[an optimally tuned hybrid (PBE-based, with a spin-orbit correction)] tetragonal HgZn2BeTe4 in I-42m: calculated optimally tuned hybrid-functional separation between the lowest direct gap and the fundamental gap = 0.00 eV
[r2SCAN] monoclinic AcW4Mo2N9 in Cm: net magnetization = 0.00 μB per atom
[r2SCAN] orthorhombic NaSrHO in Amm2: volume = 16.0 A^3/atom
[r2SCAN+rVV10] tetragonal Nd5Zn4Cl2 in I4/mmm: heat of formation = -0.87 eV per atom
[PET-MAD, on structures that it relaxed and DFT didn't] SnVO4 in Cmmm, (010) surface (remark: on (010), with the saddle 0.63 eV below the gas): H2O dissociation barrier starting from the gas-phase molecule, with energies and relaxed structures from a machine-learned interatomic potential = 0.00 eV
[r2SCAN] orthorhombic Mn2Cu2Sn3(001) slab in Pnma: surface formation energy = 0.78 J/m^2
[HSE06] triclinic LiSrLa3ZnSb2O12 in P1: calculated bandgap energy = 5.14 eV
[r2SCAN+rVV10] monoclinic Ta3O6N in Cc: heat of formation = -2.79 eV per atom